the reactant complex of the gas-phase abstraction Ir(MeCp)(chd) + F → Ir(cyclo[CH2CHCHCHCHCH])(MeCp) + HF (doublet; chd: 1,3-cyclohexadiene) was studied in ωB97M-V//ωB97X-D3(BJ) (remark: not checked against measurements), where its enthalpy relative to the separated reactants at 298 K equals -218.4 kJ/mol.
An O atom (bonded to 4 In at 2.08 to 2.39 Å) in amorphous In-Zn mixed oxide with a molar In-to-Zn ratio of 5:1 (defect-free, quenched sample 3) was studied in r2SCAN with semicore states (remark: such values missed their lab check; a learned potential made the glass), where its nuclear quadrupole coupling constant C_Q of ¹⁷O equals -1.59 MHz.